[r2SCAN] GaTaO4 (P1): atomic volume = 13 Å^3/atom
[HSE06] LiOsCl₆ (R-3): atomic volume = 24 Å^3/atom